DFT results

Within r2SCAN+rVV10, the reaction [C6H6O3P]* + HfCl4 → Cl* + [C6H6O3P]HfCl3* at a full inhibitor layer of phenylphosphonic acid (bound by PhPO3H2 + OH* → PC6H5O3* + H* + H2O; 3.3 per nm²) on amorphous HfO2 film surface with an areal OH density of 6.7/nm² (simulation cell cross-section 1.19 nm²) (remark: not checked against measurements; in the adsorbed product the ligand only bridges to the surface; one patch of a glass that a learned potential made) is found to have an energy change of reaction from isolated reactants to adsorbed products of -1.28 eV.

The reaction RuCpEt(CO)2 → Ru(C5H5)Et(CO)* + CO (RuCpEt(CO)2 = dicarbonyl(cyclopentadienyl)(ethyl)ruthenium) at a full inhibitor layer of acetic acid (bound by AcOH + OH* → C2H3O2* + H2O; 3.4 per nm²), less one molecule per cell, on amorphous SiO2 film surface with an areal OH density of 4.1/nm² (simulation cell cross-section 1.45 nm²) was studied in ωB97M-V//r2SCAN+rVV10 (remark: not checked against measurements; one patch of a glass that a learned potential made; the slab has a lower form), where its energy change of reaction from isolated reactants to adsorbed products equals 0.88 eV.